First-principles data

K2Ni3Te4 (Fmmm) was studied in DFT (r2SCAN), where its ρ equals 5.02 g cm⁻³, its energy above the convex hull of competing phases equals 25 meV per atom and its cohesive energy per atom equals 3.27 eV/atom.
monoclinic TlYZrS6 (C2/m) was studied in r2SCAN+rVV10, where its ρ equals 4.62 g cm⁻³, its energy above the convex hull of competing phases equals 8 meV per atom and its cohesive energy per atom equals 4.86 eV/atom.
tetragonal RbScTa2O7 (I-4m2) was studied in DFT (r2SCAN), where its ρ equals 6.98 g cm⁻³, its energy above the convex hull of competing phases equals 56 meV per atom and its cohesive energy per atom equals 6.83 eV/atom.
Within DFT (r2SCAN), monoclinic Sc2FeAlSi (C2/m) is found to have a ρ of 3.78 g cm⁻³, an energy above the convex hull of competing phases of 113 meV per atom, a cohesive energy per atom of 4.68 eV/atom and a density of states at the Fermi energy of 0.46 per eV per atom.
tetragonal MoReSi4 (P4/mmm) was studied in DFT (r2SCAN), where its ρ equals 8.28 g cm⁻³, its energy above the convex hull of competing phases equals 94 meV per atom, its cohesive energy per atom equals 5.64 eV/atom and its density of states at the Fermi energy equals 0.32 per eV per atom.
NaSr4N2I3 (P-6m2) was studied in DFT (r2SCAN), where its ρ equals 4.63 g cm⁻³ and its cohesive energy per atom equals 3.47 eV/atom.
Within r2SCAN+rVV10, orthorhombic Cd3GaSb3 (C222_1) is found to have a ρ of 6.29 g cm⁻³, a cohesive energy per atom of 2.15 eV/atom and a density of states at the Fermi energy of 0.255 per eV per atom.
Within DFT (r2SCAN), monoclinic LiRhTiO4 (Pm) is found to have a ρ of 5.11 g cm⁻³, an energy above the convex hull of competing phases of 34 meV per atom and a cohesive energy per atom of 5.51 eV/atom. In the lab, LiRhTiO4 (spinel, Fd-3m) shows a density of 4.94 g/cm³ (X-ray).
trigonal AcCmO3 (P3m1) was studied in DFT (r2SCAN), where its ρ equals 10.39 g cm⁻³, its energy above the convex hull of competing phases equals 23 meV per atom and its cohesive energy per atom equals 6.69 eV/atom.
Within DFT (r2SCAN), monoclinic AlSbOF4 (P2_1) is found to have a ρ of 4.17 g cm⁻³ and a cohesive energy per atom of 4.78 eV/atom.
NaSmSe2 (R-3m) was studied in DFT (PBE), where its ρ equals 5.07 g cm⁻³.
monoclinic Tl2CuPdCl6 (P2_1) was studied in r2SCAN+rVV10, where its ρ equals 5.30 g cm⁻³ and its cohesive energy per atom equals 3.06 eV/atom.
rhombohedral Mn5O8 (R-3m) was studied in r2SCAN+U, where its ρ equals 4.70 g cm⁻³ and its energy above the convex hull of competing phases equals 113 meV per atom. Measurements on Mn5O8 (monoclinic, C2/m) find a density of 4.85 g/cm³ (293 K).
Within DFT (r2SCAN), LiPt4Zn3 (P4/mmm) is found to have a ρ of 14.86 g cm⁻³, an energy above the convex hull of competing phases of 28 meV per atom, a cohesive energy per atom of 4.20 eV/atom and a density of states at the Fermi energy of 0.21 per eV per atom.
YSb (R-3m) was studied in r2SCAN+rVV10, where its ρ equals 5.80 g cm⁻³, its energy above the convex hull of competing phases equals 55 meV per atom, its cohesive energy per atom equals 4.92 eV/atom and its density of states at the Fermi energy equals 0.12 per eV per atom. Measurements on YSb (Fm-3m) find a cohesive energy of 911 kJ/mol, or 4.72 eV per atom (heats of formation). Measurements on YSb (cubic, Fm-3m) find a density of 5.97 g/cm³.
Within DFT (PBE), eta2-CuAl is found to have a ρ of 5.33 g cm⁻³, an energy above the convex hull of competing phases of -11 meV per atom, a cohesive energy per atom of 3.70 eV/atom and a density of states at the Fermi energy of 0.21 per eV per atom. As measured, it has a density of 5.31 g/cm³ (η).
Within DFT (r2SCAN), tetragonal LiFeP (P4/nmm) (no spin) is found to have a ρ of 3.95 g cm⁻³, a cohesive energy per atom of 3.75 eV/atom and a density of states at the Fermi energy of 0.45 per eV per atom.
hexagonal PaCuSi (P6_3/mmc) was studied in DFT (r2SCAN), where its ρ equals 9.79 g cm⁻³, its energy above the convex hull of competing phases equals -41 meV per atom, its cohesive energy per atom equals 5.45 eV/atom and its density of states at the Fermi energy equals 0.42 per eV per atom.
tetragonal K4CuO4 (I-4) was studied in DFT (r2SCAN), where its ρ equals 2.67 g cm⁻³ and its cohesive energy per atom equals 3.11 eV/atom.
rhombohedral NiTcO3 (R-3) was studied in r2SCAN+U, where its ρ equals 6.51 g cm⁻³.
LuSb2O4Br (P4/mmm) was studied in DFT (r2SCAN), where its ρ equals 7.29 g cm⁻³, its energy above the convex hull of competing phases equals -19 meV per atom and its cohesive energy per atom equals 4.89 eV/atom.
Fe3AlO6 (R3) was studied in DFT (PBE), where its ρ equals 4.92 g cm⁻³, its energy above the convex hull of competing phases equals 49 meV per atom and its cohesive energy per atom equals 5.34 eV/atom.
hexagonal Zr2Ti3ZnSb3 (P6_3/mcm) was studied in DFT (PBE), where its ρ equals 7.21 g cm⁻³, its energy above the convex hull of competing phases equals 51 meV per atom, its cohesive energy per atom equals 4.71 eV/atom and its density of states at the Fermi energy equals 0.63 per eV per atom.
tetragonal NaNiRhAs2 (I-4m2) (no spin) was studied in DFT (r2SCAN), where its ρ equals 6.49 g cm⁻³, its cohesive energy per atom equals 3.83 eV/atom and its density of states at the Fermi energy equals 0.684 per eV per atom.
Mg3ZnO3F2 (P3m1) was studied in r2SCAN+rVV10, where its ρ equals 4.11 g cm⁻³, its energy above the convex hull of competing phases equals 67 meV per atom and its cohesive energy per atom equals 4.88 eV/atom.
Within DFT (r2SCAN), orthorhombic Pt2ZnBi2 (Immm) is found to have a ρ of 13.83 g cm⁻³, an energy above the convex hull of competing phases of 189 meV per atom, a cohesive energy per atom of 3.71 eV/atom and a density of states at the Fermi energy of 0.50 per eV per atom.
Within r2SCAN+U, triclinic Li2VIO7 (P1) is found to have a ρ of 4.04 g cm⁻³ and an energy above the convex hull of competing phases of 48 meV per atom.
Within r2SCAN+U, monoclinic NiCrO(PO4) (C2/c) is found to have a ρ of 4.30 g cm⁻³ and an energy above the convex hull of competing phases of -7 meV per atom.
hexagonal NiF3 (P6/mmm) was studied in r2SCAN+U, where its ρ equals 3.52 g cm⁻³ and its density of states at the Fermi energy equals 0.19 per eV per atom.
TlCu4S3 (P4/mmm) was studied in DFT (r2SCAN), where its ρ equals 6.58 g cm⁻³, its energy above the convex hull of competing phases equals 6 meV per atom, its cohesive energy per atom equals 3.62 eV/atom and its density of states at the Fermi energy equals 0.45 per eV per atom.
orthorhombic SrCaCo4As4 (Cmmm) was studied in DFT (r2SCAN), where its ρ equals 6.37 g cm⁻³, its energy above the convex hull of competing phases equals 13 meV per atom, its cohesive energy per atom equals 4.02 eV/atom and its density of states at the Fermi energy equals 0.50 per eV per atom.
monoclinic SrTiGeO5 (C2/c) was studied in DFT (r2SCAN), where its ρ equals 4.69 g cm⁻³, its energy above the convex hull of competing phases equals -19 meV per atom and its cohesive energy per atom equals 5.93 eV/atom.